Calculated properties

R3m InGaZnO₄ with 2.78% of the O atoms replaced by F (1.4×10²¹ cm⁻³), crystal with Ga and Zn in separate layers, periodic array of neutral dopants, site beside 1 Ga and 3 Zn, at the undoped r2SCAN lattice, site symmetry m, no spin-orbit coupling
functional: TASK on r²SCAN geometries
remark: not checked against measurements
computed forbidden energy gap of the dopant-free host: 2.672 eV

2H-MoSe₂ (space group P63/mmc) doped with 2.0×10²¹ cm⁻³ nitrogen occupying 6.25% of the selenium sites, layered crystal in bulk form, neutral dopant superlattice, r2SCAN+rVV10 cell parameters of the undoped host, SOC excluded
functional: HSE06 on r²SCAN+rVV10 geometries
remark: not checked against measurements
computed forbidden energy gap of the dopant-free host: 1.387 eV